Formula	Symmetry	Case	Theory	Result
Ga2Ta3	#127	electrons	HSE06 + SOC	Seebeck coefficient at 300 K (doping 1e+18 per cm³) 8 μV/K; Seebeck coefficient at 300 K (doping 1e+19 per cm³) 8 μV/K; Seebeck coefficient at 300 K (doping 1e+20 per cm³) 8 μV/K; Seebeck coefficient at 300 K (doping 1e+21 per cm³) 9 μV/K
CdIn4Sb4Se	#160	holes	HSE06 + SOC	Seebeck coefficient at 300 K (doping 1e+18 per cm³) 255 μV/K; Seebeck coefficient at 300 K (doping 1e+19 per cm³) 106 μV/K; Seebeck coefficient at 300 K (doping 1e+20 per cm³) 35 μV/K
C2Ca-III	#12	electrons	r²SCAN + SOC	Seebeck coefficient at 300 K (doping 1e+18 per cm³) -491 μV/K; Seebeck coefficient at 300 K (doping 1e+19 per cm³) -296 μV/K; Seebeck coefficient at 300 K (doping 1e+20 per cm³) -122 μV/K; Seebeck coefficient at 300 K (doping 1e+21 per cm³) -31 μV/K
Ba2Li3N4Ta	#15	holes	HSE06 + SOC	Seebeck coefficient at 300 K (doping 1e+18 per cm³) 730 μV/K; Seebeck coefficient at 300 K (doping 1e+19 per cm³) 532 μV/K; Seebeck coefficient at 300 K (doping 1e+20 per cm³) 334 μV/K; Seebeck coefficient at 300 K (doping 1e+21 per cm³) 144 μV/K